First-principles data

compound  system  method  remark  energy above the wurtzite film [meV per formula unit]
AlN with dual cation substitution by Mg (8.33%) and Zr (8.33%) in the layered-hexagonal (h-BN-type) phase, layers held planar  pinned to the wurtzite polymorph's (0001) surface mesh, biaxial in-plane strain of -2%, cation disorder from a single Al$_{40}$Mg$_4$Zr$_4$N$_{48}$ SQS  PBEsol  not checked against measurements  435.7